Simulation summary

| Compound | Symmetry | System | Theory | Remark | Result | expt. |
|---|---|---|---|---|---|---|
| triclinic Ag3(SO4)4 (100) surface | P-1, No. 2 | - | DFT-r2SCAN | - | H adsorption energy at an anion site -1.83 eV | - |
| hexagonal Co3Ni2Ge3B | P6_3/mcm, No. 193 | no spin | DFT-r2SCAN | - | E_f 0.0 eV per atom | - |
| Bi2Ge2O7 | Fd-3m | - | DFT-HSE06 | - | computed minimum direct band gap 4.44 eV | - |
| monoclinic Cd2Zn2PS2Br | P2_1, No. 4 | - | r2SCANh | - | computed band-gap energy 1.7 eV | - |
| monoclinic Cs2Be17NiHf18SnTe17 | C2, No. 5 | - | r2SCAN+rVV10 | - | modulus of elasticity in shear 21 GPa; modulus of elasticity 52 GPa | - |
| defect pyrochlore AgSbO3 | - | element: Ag, temperature: 600, vacancies: 4 | PET-MAD corrected by r2SCAN, by classical dynamics | - | Arrhenius barrier E_act for Ag diffusion at a vacancy fraction of 4% on Ag sites, by MD with a DFT-corrected force field 0.32 eV | - |
| orthorhombic ThMn7Pt24 | Amm2, No. 38 | - | DFT-r2SCAN | - | D_calc 17.70 g/cc; decomposition energy (negative if stable) 106 meV per atom; E_coh per atom 5.64 eV per atom; N(E_F) 0.74 per eV per atom | - |
| X1-Gd2SiO5 | - | - | DFT-r2SCAN | the magnetic order is undecided | total magnetic moment per atom 0.0 μB per atom | - |
| Tl3TaO4 | P63 | - | DFT-HSE06 | - | computed minimum direct band gap 3.90 eV; computed E_g^SOC 3.47 eV | - |
| C54 TiGe2 | Fddd | (311) surface | RPBE | - | RPBE-calculated hydrogen adsorption energy ΔE_H* -0.06 eV | - |
| monoclinic In2Se3 | Cm, No. 8 | - | r2SCAN+rVV10 | - | D_calc 5.74 g/cc; decomposition energy (negative if stable) 28 meV per atom; E_coh per atom 3.33 eV per atom | In2Se3 (P63/mmc): density 5.67 g/cm³; In2Se3 (phase not stated): cohesive energy 3.05 eV per atom (heats of formation) |
| cubic Lu3RhZn2N | Fd-3m, No. 227 | - | DFT-PBEsol | - | bulk elastic modulus 123 GPa | - |